DD-RSH-CAM gives interstitial Na in galena (PbS) [Fm-3m] a nearest-neighbour Na–S distance, charge state +1 of 2.70 Å.
r2SCAN+rVV10 gives HfO2:Sc (Pca2₁, 6.25% cation-site substitution, 1.56% of O sites vacant for charge balance) ((111) film with εxx = εyy = +1% in the film plane, one Hf30Sc2O63 SQS supercell, homogeneous reversal, former spacer layers carrying the polarization afterwards and former polar layers acting as spacers) (remark: not checked against measurements; another path to the same state is lower) an energy barrier for polarization reversal of 92.9 meV per formula unit.
r2SCAN predicts that Y segregated at the Σ9 (221)[1-10] symmetric tilt grain boundary in bcc Mo (0.89 nm² per solute atom) (remark: not checked against measurements) has a segregation energy to the free surface, referenced to a substitutional solute in bulk Mo, most favourable site on either fracture surface (negative favours segregation) of -3.64 eV.
PBEsol gives orthorhombic HfO2 (Pca21, No. 29) with 12.5% of its cations replaced by Y, one (001) cation plane being filled before the adjacent one is started, and 3.12% of its O sites left vacant to balance the charge (Hf28Y4O62 cell relaxed to zero stress, P reversal in 32 f.u., lowest-energy path obtained with no constraints imposed) (remark: not checked against measurements; a more distorted form of the stress-free polar phase is lower) an energy barrier for polarization reversal of 18.6 meV per formula unit.
r2SCAN predicts that O_i near the a-Al2O3/bixbyite In2O3(001) interface (0.0 Å into the amorphous Al2O3 from interface 2, bonded to 2 Al + 1 O at charge +2, bonded to 4 In at charge -2, Fermi level at the VBM of bixbyite In2O3, against O2 molecules) (remark: one site in one model; not checked against measurements) has a ΔHf (q = +1) of 0.69 eV and a ΔHf (q = 0) of 1.21 eV.
optB88-vdW//rev-vdW-DF2 predicts that RuO4 adsorbed on Ru/Si-terminated CsCl-type RuSi(110) precovered with 7.2 CH3 per nm² (periodic surface cell of 0.97 square nanometres) (remark: the same calculation in rev-vdW-DF2 missed its lab check on clean surfaces; the surface itself rearranges; an adsorbed state may be short-lived) has an adsorption energy E_ads (negative = bound) of -4.58 eV and a ΔE_ads relative to the clean surface (positive = weaker adsorption) of 0.68 eV.
harmonic transition-state theory on rev-vdW-DF2 predicts that the reaction Rh(C2H4)2(acac)* → Rh(CH3C(O)CHC(CH2)O)(C2H4)2* + H* on Rh(111) precovered with 10.2 Si per nm² (1.57 nm² cell, acac: acetylacetonate) (remark: this method missed its lab check on clean surfaces' barriers; the surface itself rearranges; a bond is so stretched that an adsorbate may be little more than its pieces; an adsorbed state may be short-lived; may be too fast, as any rise to the separated fragments isn't counted) has a log₁₀ of the forward rate constant kf (s⁻¹) at 200 °C of 2.6, a log₁₀ of the forward rate constant kf (s⁻¹) at 300 °C of 4.4 and a log₁₀ of the forward rate constant kf (s⁻¹) at 400 °C of 5.7.
r2SCAN ΔSCF on r2SCAN+rVV10 geometries gives a Cl atom (in Cl4Ta; bonded to Ta, and to Hf of the surface; Cl-Ta 2.49 Å, Cl-surface Hf 2.59 Å) of the adsorbed product of the step O-H* + TaCl5 → O-TaCl4* + HCl on hydroxylated monoclinic HfO2(-111), with 2.3 terminal OH and 2.3 bridging OH per nm² (coverage 0.76 per nm²) (remark: not checked against measurements; the product may have lower forms) a Cl 2p3/2 core-level shift vs. the mean of the 5 Cl atoms bonded to Ta in gas-phase TaCl5 of -1.86 eV, an initial-state contribution to the Cl 2p3/2 core-level shift relative to Cl bonded to Ta in gaseous TaCl5, a mean over 5 such atoms of -0.84 eV and a final-state effect on the Cl 2p3/2 BE shift, referenced to Cl bonded to Ta in the gas-phase TaCl5 molecule (average of 5 such atoms) of -1.02 eV.